DFT results

NbWSe4, bismuth atom occupying a niobium lattice site (Bi_{Nb}) in a sheet, 16.7% Bi
functional: DFT-r2SCAN
height between the outermost atoms: 3.410 Å
mean distance from the doped site to its 6 nearest neighbours: 2.822 Å
change in area per atom: 2.200 %

chalcopyrite CuAlTe2(110) slab, 4.2 Å film
functional: PBE+D4
electron affinity: 3.7 eV